Formula  Space group  Case  Functional  Remark  Result
ordered BeS0.5Te0.5  I-42d  +2.4% isotropic strain within the (001) plane  DFT (PBEsol)  -  E_strain 7.941 meV atom⁻¹; avg. in-plane stress (+ = tension) 2.895 GPa
YScInN3  P3m1  -3% biaxial strain in the (0001) plane, other dimensions held  DFT (LDA)  -  E_strain 36.89 meV atom⁻¹; avg. in-plane stress (+ = tension) -17.07 GPa
Bi3 O2 S3  I4/mmm  uniaxial strain ∥ [100]: +1.5%  r2SCAN+D3(BJ)  -  E_strain 1.458 meV atom⁻¹; tension-positive uniaxial stress 1.515 GPa
Fe3 Mo1 Si2  P4/mmm  uniaxial strain ∥ [001]: +1.6%  MACE-MPA-0 (machine-learned potential)  -  E_strain 2.156 meV atom⁻¹; tension-positive uniaxial stress 3.825 GPa
NaSrAlH6  F-43m  +4.5% shear strain between [001] and [110]  PET-MAD-S 1.6 (machine-learned potential)  -  E_strain 1.916 meV atom⁻¹; tangential stress 1.234 GPa
rock-salt lead monotelluride  -  uniaxial strain ∥ [111]: +3.6%  SG4  -  E_strain 5.157 meV atom⁻¹; tension-positive uniaxial stress 1.436 GPa
Ta2AlC MAX phase  P63/mmc  +1.2% biaxial strain in the (10-10) plane  PET-OMAD-S (machine-learned potential)  -  E_strain 4.826 meV atom⁻¹; avg. in-plane stress (+ = tension) 4.399 GPa
Al2 B1 Ga1 N4  I-42m  -3% (001) biaxial strain, out-of-plane dimension fixed  PET-OMAD-S (machine-learned potential)  -  E_strain 28.55 meV atom⁻¹; avg. in-plane stress (+ = tension) -17.36 GPa
SnSiGe2  P3m1  +3% uniaxial strain along [1-100]  PET-OMat-S (machine-learned potential)  -  E_strain 6.133 meV atom⁻¹; tension-positive uniaxial stress 2.550 GPa
face-centered cubic gold  -  +3% isotropic strain within the (111) plane  r2SCAN+rVV10  doubtful  E_strain 9.420 meV atom⁻¹
1T-HfSe2  P-3m1  -2.4% biaxial strain in the (0001) plane  DFT (LDA)  -  E_strain 12.14 meV atom⁻¹; avg. in-plane stress (+ = tension) -3.387 GPa
Ag1 Al1 Mg2 Se4  I-42m  +2.4% isotropic strain within the (001) plane  PET-OMAD-S (machine-learned potential)  -  E_strain 3.896 meV atom⁻¹; avg. in-plane stress (+ = tension) 0.998 GPa
Ba2 O5 Tl2  Ima2  -2.4% isotropic strain within the (001) plane  PET-MAD-S 1.6 (machine-learned potential)  -  E_strain 9.223 meV atom⁻¹; avg. in-plane stress (+ = tension) -3.445 GPa
Al1 B1 P2  Pmn21  uniaxial strain ∥ [001]: +0.8%  MACE-MPA-0 (machine-learned potential)  -  E_strain 0.389 meV atom⁻¹; tension-positive uniaxial stress 0.966 GPa
ordered InAs0.25P0.75  Pm-3m  uniaxial strain ∥ [110]: -1%  hybrid DFT (HSE06)  -  E_strain 0.541 meV atom⁻¹; tension-positive uniaxial stress -0.897 GPa
C3 Si5  R3m  uniaxial strain ∥ [0001]: -2%  non-SCC DFTB (tight binding)  doubtful: it relaxed to a cell whose proportions differ from the given one's by over 8%  E_strain 6.683 meV atom⁻¹; tension-positive uniaxial stress -7.197 GPa